Simulation summary

Formula; Space group; Method; Result
LiZn2InTe4; I-42m; r²SCAN+rVV10; "nearest neighbours (Zn–Te) 2.65 Å; nearest neighbours (Li–Te) 2.69 Å; nearest neighbours (In–Te) 2.79 Å"
HfP2Se6; Fdd2; r²SCAN+rVV10; "nearest neighbours (P–Se) 2.18 Å; nearest neighbours (Hf–Se) 2.67 Å"
Cs8Ga11; R-3c; r²SCAN; "nearest neighbours (Ga–Ga) 2.62 Å; nearest neighbours (Cs–Ga) 3.71 Å"
Hf3Ga4; Cmcm; r²SCAN; "nearest neighbours (Ga–Ga) 2.44 Å; nearest neighbours (Hf–Ga) 2.68 Å"
Cu5AsBr12; C2/m; r²SCAN+U+rVV10; "nearest neighbours (Cu–Br) 2.44 Å; nearest neighbours (As–Br) 2.62 Å"
Ca4InGe3; Pmm2; r²SCAN; "nearest neighbours (Ge–Ge) 2.63 Å; nearest neighbours (In–Ge) 2.72 Å; nearest neighbours (Ca–Ge) 3.08 Å"
V12AuGa3; Pmmm; r²SCAN; "nearest neighbours (V–V) 2.39 Å; nearest neighbours (V–Ga) 2.67 Å; nearest neighbours (V–Au) 2.69 Å"
Mg3H5F; P2/m; r²SCAN; "nearest neighbours (Mg–H) 1.93 Å; nearest neighbours (Mg–F) 1.98 Å"
CuCo11O16; P2/m; r²SCAN+U; "nearest neighbours (Co–O) 1.91 Å; nearest neighbours (Cu–O) 1.97 Å"
NaCeBrCl4; C2/m; r²SCAN+rVV10; "nearest neighbours (Ce–Cl) 2.57 Å; nearest neighbours (Na–Cl) 2.73 Å; nearest neighbours (Ce–Br) 2.87 Å"
SrRhAl4Si2; P4/mmm; r²SCAN; "nearest neighbours (Si–Si) 2.40 Å; nearest neighbours (Rh–Al) 2.51 Å; nearest neighbours (Sr–Si) 3.20 Å"
Ba2Zn6In; P-3m1; r²SCAN; "nearest neighbours (Zn–Zn) 2.61 Å; nearest neighbours (Zn–In) 2.98 Å; nearest neighbours (Ba–Zn) 3.35 Å"
GeI3Br; Pmn2_1; r²SCAN+rVV10; "nearest neighbours (Ge–Br) 2.31 Å; nearest neighbours (Ge–I) 2.50 Å"
La5Sn3Br; P6_3/mcm; r²SCAN; "nearest neighbours (La–Br) 3.16 Å; nearest neighbours (La–Sn) 3.33 Å"
Co2SnP; Pmmn; r²SCAN; "nearest neighbours (Co–P) 2.17 Å; nearest neighbours (Co–Sn) 2.65 Å"
CsAuO2; Cmcm; r²SCAN; "nearest neighbours (Au–O) 2.01 Å; nearest neighbours (Cs–O) 2.98 Å"
YPt2Zn3; Immm; r²SCAN; "nearest neighbours (Zn–Zn) 2.45 Å; nearest neighbours (Pt–Zn) 2.52 Å; nearest neighbours (Y–Pt) 2.96 Å"
ScPd2Si2; P4/nmm; r²SCAN; "nearest neighbours (Pd–Si) 2.34 Å; nearest neighbours (Sc–Si) 2.99 Å"
CsCuZrS3; Cmcm; r²SCAN; "nearest neighbours (Cu–S) 2.28 Å; nearest neighbours (Zr–S) 2.60 Å; nearest neighbours (Cs–S) 3.48 Å"
Cd3V4(PO4)6; P-1; r²SCAN+U; "nearest neighbours (P–O) 1.52 Å; nearest neighbours (V–O) 1.90 Å; nearest neighbours (Cd–O) 2.21 Å"
C8H6BrNS; P2_12_12_1; r²SCAN+rVV10; "nearest neighbours (C–H) 1.08 Å; nearest neighbours (C–N) 1.16 Å; nearest neighbours (C–C) 1.35 Å; nearest neighbours (C–S) 1.72 Å; nearest neighbours (C–Br) 1.89 Å"
C12H14Br2CdN2; P21/c; r²SCAN+rVV10; "nearest neighbours (H–C) 1.08 Å; nearest neighbours (N–C) 1.34 Å; nearest neighbours (C–C) 1.38 Å; nearest neighbours (N–Cd) 2.39 Å; nearest neighbours (H–Br) 2.62 Å"
Rb3NaCr2Cl9; P-3m1; r²SCAN+U+rVV10; "nearest neighbours (Cr–Cl) 2.37 Å; nearest neighbours (Na–Cl) 2.65 Å; nearest neighbours (Rb–Cl) 3.48 Å"
K5PaF9; Cmc21; r²SCAN; "nearest neighbours (Pa–F) 2.27 Å; nearest neighbours (K–F) 2.59 Å"